NiV2F12 (nickel vanadium fluoride) (R-3) was studied in optB86b-vdW, where its mean atomic volume equals 12.3 Å³ per atom.

Within r²SCAN, Na3CdOF3 (P4/mmm) is found to have a mean atomic volume of 12.4 Å³ per atom.